Mg2TiO4 (P4122), F on O's site, site 8d at 0.03 0.26 0.75 | r2SCAN with HSE06 band edges (remark: further charges may be stable) | (1+/0) donor level above the valence band 3.93 eV | (1+/0) donor level below the conduction band 1.30 eV
TlH2SI (Pmma) | r2SCAN+rVV10 | volume per atom 28.6 Å3/atom
3C-SiC, interstitial F (F_{i}) diffusion, q = -1 | DFT-HSE06 (remark: At the lowest form or the saddle a carrier is only weakly bound, and spreads over much of the supercell; At the highest saddle the closed shell isn't the lowest electronic state) | Em (3D) 3.00 eV
Pu3Si2 (P21/c), (10-1) surface, Pu termination above Pu and 2 Si | DFT-r2SCAN | surface formation energy 1.25 J/m2
β-ZrNBr, N on the Br site, growth conditions giving the lowest defect formation energy | r2SCAN+rVV10 with HSE06 band edges | ΔEf(q = +2) with the Fermi energy at the VBM 1.63 eV | ΔEf(q = +1) with the Fermi energy at the VBM 2.18 eV | ΔEf(q = -2) with the Fermi energy at the VBM 5.39 eV
Bi12SnO20 (I23), interstitial Bi, growth conditions giving the lowest defect formation energy | r2SCAN with HSE06 band edges (remark: further charges may be stable) | defect formation energy E^f for a mid-gap Fermi level 1.94 eV
Hg2SeS (I-42d), (001) surface, a half layer of Hg termination above SeS | r2SCAN+rVV10 | surface formation energy 0.28 J/m2
NiNb2O6 (Pbcn), neutral vacant Ni site, Ni-rich | r2SCAN+U | defect formation enthalpy ΔHf 5.55 eV
Pr2O2Te (I4/mmm), interstitial O, growth conditions giving the lowest defect formation energy | r2SCAN with HSE06 band edges (remark: further charges may be stable) | defect formation energy E^f for a mid-gap Fermi level 0.97 eV
ZnIn4Ga (I422), (110) surface, a half layer of In termination above In | DFT-r2SCAN | surface formation energy 0.45 J/m2
S2I2O11 (P21/c), Li interstitial | r2SCAN+rVV10 with HSE06 band edges (remark: further charges may be stable) | ZPL for capture of a valence-band hole (initial charge state 0) 3.42 eV | reorganisation energy λ for hole capture by a centre of charge 0 1.59 eV | ⟨ħω⟩ (h⁺ capture, initial q = 0) 46 meV | lower limit of the Huang-Rhys parameter for hole capture at q = 0 34.3 | classical hole capture barrier (q = 0) 0.53 eV | free-to-bound emission peak (radiative hole capture, initial q = 0) 1.83 eV
Al0.25V1.75O3 (C2/c), chemically disordered alloy | r2SCAN+U | site-averaged size of the atomic-sphere spin moment on vanadium 1.46 μB
Bi3SbO7 (P-1), Sn-for-Bi substitution, 2i site at (0.26, 0.54, 0.37) | r2SCAN with HSE06 band edges | (1+/1-) transition level above the valence band 1.58 eV | (1+/1-) transition level below the conduction band 1.94 eV
IrSiS (P21/c), vacant Ir site, growth conditions giving the lowest defect formation energy | r2SCAN with HSE06 band edges | ΔEf(q = +1) with the Fermi energy at the VBM 2.68 eV | ΔEf(q = 0) with the Fermi energy at the VBM 3.48 eV | ΔEf(q = -1) with the Fermi energy at the VBM 4.61 eV | ΔEf(q = -2) with the Fermi energy at the VBM 6.58 eV | ΔEf(q = -3) with the Fermi energy at the VBM 8.86 eV
monoclinic HfO2 (P21/c), S on O's site next to Y on Hf's site | DFT-HSE06 (remark: a level of S_O–Y_Hf may be missing) | spin magnetic moment in the +3 charge state 0 μB | spin magnetic moment in the +1 charge state 0 μB | spin magnetic moment in the -1 charge state 0 μB
CrRhSnO6 (P42nm) | DFT-r2SCAN | total DOS at the Fermi energy calculated with SOC 0.08 per eV per atom
ZnGa4As4S (R3m), C-for-As substitution, 3a site (0, 0, 0.75), most favorable growth conditions for the defect | r2SCAN with HSE06 band edges | defect formation energy E^f for a mid-gap Fermi level 0.98 eV
Cu2CdGeTe4 (I-42m), H interstitial, growth conditions giving the lowest defect formation energy | r2SCAN+rVV10 with HSE06 band edges | ΔEf(q = +1) with the Fermi energy at the VBM 1.40 eV | ΔEf(q = 0) with the Fermi energy at the VBM 2.07 eV | ΔEf(q = -1) with the Fermi energy at the VBM 2.87 eV
CaBr2·6H2O (P321), Se on Br's site | r2SCAN+rVV10 with HSE06 band edges | (1+/0) donor level above the valence band 1.49 eV | (1+/0) donor level below the conduction band 3.88 eV | (0/1-) acceptor level above the valence band 2.24 eV | (0/1-) acceptor level below the conduction band 3.13 eV
Hf2(CN2)N2 (P-3m1), interstitial N | r2SCAN with HSE06 band edges (remark: further charges may be stable) | (3+/2+) triple donor level above the valence band 0.70 eV | (3+/2+) triple donor level below the conduction band 2.85 eV | (2+/1+) double donor level above the valence band 0.75 eV | (2+/1+) double donor level below the conduction band 2.79 eV | (1+/1-) transition level above the valence band 1.04 eV | (1+/1-) transition level below the conduction band 2.50 eV
Ca3YSe4 (Cmmm), (201) surface, Ca3YSe4 termination above Ca3YSe4 | r2SCAN+rVV10 | out-of-plane displacement of outer selenium atoms (positive away from the slab centre) 0.09 Å | out-of-plane displacement of outer yttrium atoms (positive away from the slab centre) -0.22 Å | out-of-plane displacement of outer calcium atoms (positive away from the slab centre) -0.08 Å
MnP-type NiSi (Pnma), dilute Sn solute | DFT-r2SCAN (remark: it replaces Si; with a chemical potential of -0.31 eV for the replaced atom) | solution energy relative to the elemental solute 1.08 eV
Fe2AlB2 (Cmmm), dilute O solute on B's site | DFT-r2SCAN (remark: with a chemical potential of -0.44 eV for the replaced atom) | solution energy relative to the elemental solute 0.46 eV
Hf2AlGe3 (Amm2), (001) surface, Ge termination above Hf | DFT-r2SCAN | average surface energy of the two slab faces 1.20 J/m2 | average of the principal surface stresses (mean of both faces, tension positive) 1.9 N/m